DFT results

compound & symmetry & functional & result \\
\hline
tetragonal Cu3AsS4(111) & - & r2SCAN & E_surf 0.4 J m⁻² \\
CaLaMnNbO6 & P21 & r2SCAN+U & calculated smallest direct gap 2.57 eV; calculated Eg^SOC 2.56 eV \\
CaLaMgTaO6 & Pc & r2SCAN & lattice thermal conductivity along the most conductive direction at room temperature (BTE, r2SCAN) 3.69 W/m·K \\
MgAgSb & F-43m & r2SCAN & RMS Fermi velocity vF,rms 6.64 10⁵ m/s; plasma frequency ωp along a 2.51 eV; ωp (E ∥ b) 2.51 eV; plasma frequency along the c axis 2.51 eV \\
CdSnBiSb & R3m & r2SCAN+rVV10, with independent particles & optical constant k of the film at 193 nm 1.93; film n at 193 nm 0.82 \\
Ti2CH & R-3m & PBEsol & electron-phonon-coupling-weighted log-average phonon energy 25.3 meV; intrinsic London penetration depth 54 nm; coherence length ξ of the defect-free superconductor 179 nm; relative spread of the superconducting gap Δk across the Fermi surface 87 %; electron–phonon coupling constant times mean square phonon energy 1005 meV² \\
Pt5GaP(111) & P4/mmm & r2SCAN & E_surf 1.6 J m⁻² \\
RbCaAs & P4/nmm & r2SCAN+rVV10 & modulus of elasticity in shear 12 GPa; elastic modulus (E) 31 GPa \\